First-principles data

formula; theory; remark; adsorption Gibbs free energy ΔG_ads(T, p) at T = 200 °C and p = 10 Pa, harmonic approximation [eV]; adsorption Gibbs free energy ΔG_ads(T, p) at T = 300 °C and p = 10 Pa, harmonic approximation [eV]; adsorption Gibbs free energy ΔG_ads(T, p) at T = 400 °C and p = 10 Pa, harmonic approximation [eV]
MoF5(ads) on Mo(111); RPBE//rev-vdW-DF2; "the same calculation in rev-vdW-DF2 missed its lab check on binding energies; some starts fell apart, so it may be short-lived"; -1.97; -1.66; -1.37